Simulation summary

formula & system & functional & remark & change in the electrostatic potential step (top vacuum minus bottom vacuum) [mV] & 2D switchable OOP polarization (half the absolute change in dipole moment per area) [pC/m] \\
\hline
antiparallel bilayer CdI2-type ZnBr2, sliding AbC AcB → AbC BaC & site order: bottom to top, uppercase = anion & HSE06-D3(BJ) on r2SCAN+rVV10 geometries & not checked against measurements & -1.8 & 0.008 \\
parallel bilayer of H-WTe2 on PtS2 sliding from AbC AbA to AbC BcB stacking & stacking notation starts at the bottom, capitals mark anions, common in-plane lattice imposed on the layers & HSE06-D3(BJ) on r2SCAN+rVV10 geometries & not checked against measurements & -39.2 & 0.174 \\